Simulation summary

YSeO3F (010) surface (P21/m), 7.0 Å film / PBEsol / calculated energy gap: 4.14 eV
Cd2HgTe3 (100) surface (Pmn21), 9.2 Å film / HSE06 / calculated energy gap: 1.81 eV
ScInSe2 (11-20) surface (R3m), 9.6 Å film / r2SCAN / surface formation energy: 0.51 J m⁻²
BaIr2BP (I4mm), Ga_B, 1 in 5 / LDA (remark: doubtful: it includes the strain energy of another functional's geometry) / substitutional energy: -0.28 eV
Ca2CuGa3Al4 (P-4m2), neutral V_Ga (5-fold site), 30-atom cell / HSE06 / density of electronic states g(E) within roughly 0.4 eV on either side of the Fermi level: 0.274 states/eV per atom
CoCuSn2 (10-10) surface (P-3m1), 13.8 Å film / LDA / electron work function: 4.33 eV
La2Cu4Ga3Sn (C222), Au_Ga (5-fold site), 1 in 9 / r2SCAN (remark: doubtful: it includes the strain energy of another functional's geometry) / substitutional energy: 0.14 eV
β-InSe (P63/mmc), Sc substituting for Se, 1 in 16 / rVV10 (remark: doubtful) / total spin magnetic moment of the cell: 0.111 μ_B / maximum spin magnetic moment on a single atom: 0.053 μ_B
Sc2CrC2 (001) surface (C2/m), 11.0 Å film / HSE06 / density of electronic states g(E) within roughly 0.2 eV on either side of the Fermi level: 0.441 states/eV per atom
Au3Ag3Al2 (P-62m), neutral Au_Ag, 24-atom cell / PBEsol / density of electronic states g(E) within roughly 0.4 eV on either side of the Fermi level: 0.217 states/eV per atom
Ca4Mg6Zn3In (P1) / r2SCAN / average nearest-neighbor distance around In (CN = 10): 3.121 angstrom
Mg5Zn3O8 (P2/m), Ag substituting for Mg (site 3 of 3), 1 in 10 / r2SCAN+rVV10 / total spin magnetic moment of the cell: 1 μ_B / maximum spin magnetic moment on a single atom: 0.428 μ_B
Mg3Ag2Al7 (R-3m) / HSE06 / density of electronic states g(E) within roughly 0.4 eV on either side of the Fermi level: 0.288 states/eV per atom
Ti2TeSe6, Sb_Te in a sheet, 1 in 5 / HSE06 (remark: doubtful: it includes the strain energy of another functional's geometry) / substitutional energy: -0.58 eV
FeGa4Al (I4/mcm) / vdW-DF2 / net magnetic moment μ: 0.20 Bohr magnetons per atom
Ta4N5 (I4/m) / r2SCAN-L / density of electronic states g(E) within roughly 0.4 eV on either side of the Fermi level: 0.189 states/eV per atom